Calculated properties

Within r²SCAN+rVV10, Br-covered Cu(111) at a coverage of 18.2 Br atoms/nm², starting from the clean surface (0.66 nm² cell) (remark: a rebuilt layer, which a real surface needn't reach; from a provisional projection) is found to have a pre-modification mean ICOHP of the Cu-Cu back bonds that survive, at surface Cu that becomes bonded to 2 added Br of -0.84 eV and a final-state average ICOHP of the unbroken back bonds to Cu of surface Cu atoms having 2 added Br neighbors of -0.80 eV. Within r²SCAN+rVV10, tetragonal (P42/nmc) Hf0.5Zr0.5O2 with La on 3.12% of the cation sites, Al on 3.12% of the cation sites and compensating vacancies on 1.56% of the O sites (stress-free, one quasi-random Hf15Zr15LaAlO63 cell) (remark: this method missed its lab check; the tetragonal cell is distorted, and is tetragonal only on average) is found to have a relative energy with respect to the ferroelectric Pca2_1 phase of 4.3 meV per formula unit.